r2SCAN meta-GGA run on SrP₂ in P2₁/c, (11-1) surface plane, terminated by P over P, Sr and P finished: displacement of surface phosphorus atoms away from the middle of the slab = -0.05 Å
RPA+ on r²SCAN's orbitals run on GaInAs₂, migration of the O interstitial, ordered zinc-blende, charge state 0 finished: barrier height for (0 0 1) in-plane migration = 1.52 eV
r²SCAN+U run on Fe₂Mg₃O₇ in Cmc2₁, (100) surface plane, terminated by O over Mg, from the bulk band edges finished: electron affinity (EA) = 4.82 eV
r2SCAN meta-GGA run on calcite-type AlBO₃ in R-3c, (10-14) surface plane, terminated by O over AlBO, from the bulk band edges finished: ionization potential = 8.34 eV
r²SCAN with HSE06 band edges run on TlHgGaF6 in P312, Tl on Hg's site, in the growth that favours it most finished: ΔHf (EF = E_VBM + Eg/2) = 0.30 eV
r2SCAN meta-GGA run on HfSiO₄ in I4₁/amd, La–P defect pair (La_Hf–P_Si) finished: association energy for La_Hf× + P_Si• -> (La_Hf-P_Si)• (positive if bound) = 0.26 eV, association energy for La_Hf′ + P_Si• -> (La_Hf-P_Si)× (positive if bound) = 0.50 eV, association energy for La_Hf′ + P_Si′ -> (La_Hf-P_Si)′′ (positive if bound) = 0.12 eV
r²SCAN+U run on Y₀.₅La₀.₅CoO₃ in Pnma, random solid solution finished: ΔEf = -2.54 eV/atom
r2SCAN meta-GGA run on AgNiS₂O₈ in R-3, (10-14) surface plane, terminated by O over O and O, from the bulk band edges finished: ionization potential = 7.78 eV
r²SCAN with HSE06 band edges run on Al₂Fe₃Si₃ in P-1, B replacing Si (B_Si), 2i site at (0.28, 0.04, 0.53), under the growth conditions most favorable for the defect (remark: further charges may be stable) finished: defect formation energy at the valence band maximum (q = -1) = 1.13 eV
r2SCAN meta-GGA run on SrTeO₃ in P2₁/c, (10-1) surface plane, terminated by O over O and O finished: energy of occupied surface states above the valence band maximum = 0.37 eV, mean in-plane tensile surface stress = 0.3 N/m
r²SCAN+rVV10 with HSE06 band edges run on ThBa₃Se₅S₂ in Imm2, Br replacing S (Br_S), in the growth regime where the defect forms most readily finished: defect formation energy at the valence band maximum (q = +1) = 0.13 eV, defect formation energy at the valence band maximum (q = 0) = 0.95 eV, defect formation energy at the valence band maximum (q = -1) = 1.82 eV
r2SCAN meta-GGA run on Ba₃SiO₅ in I4/mcm, neutral Ba vacancy (V_Ba), Ba-rich environment, lattice site 8h, frac. coords 0.18 0.68 0 finished: defect formation energy = 6.62 eV
r2SCAN meta-GGA run on monoclinic CsHSO₄, (010) surface plane, terminated by H over a half-occupied layer of O, O and CsS finished: specific surface energy = 0.22 J/m2
r2SCAN meta-GGA run on Sn₂V in Fddd, (010) surface plane, terminated by Sn over V₂Sn₂ finished: displacement of surface tin atoms away from the middle of the slab = -0.16 Å
HSE06 hybrid DFT run on Zr₃TeCl₇ in P3m1 finished: calculated single-layer band gap = 0.62 eV
r²SCAN with HSE06 band edges run on Au₂BaO₄ in I4₁/a, Au vacancy (V_Au) finished: donor level (+1/0) above Ev = 0.97 eV, donor ionization energy (+1/0) = 2.13 eV, acceptor ionization energy (0/-1) = 1.60 eV, acceptor level (0/-1) below Ec = 1.49 eV, double acceptor level (-1/-2) above Ev = 2.27 eV, double acceptor level (-1/-2) below Ec = 0.83 eV